Simulation summary

[DD-PBE0] As substituting for Si at the Σ13 (510)[001] symmetric tilt grain boundary in diamond-cubic Si, in charge state 0, with 1.51 nm² of boundary area per solute atom (remark: not checked against measurements; a carrier is delocalized, so it depends on the cell's size; its electronic state is unsure): solute binding energy at the most stable site relative to a substitutional site in bulk Si, negative if bound = -0.26 eV